Li2Th5Sb4O6 (P4mm, tetragonal)
functional: r2SCAN
energy of formation: -2.62 eV per atom

Li2PtI4 (Cmcm, orthorhombic)
functional: r2SCAN+D4
volume: 32.2 Å³ per atom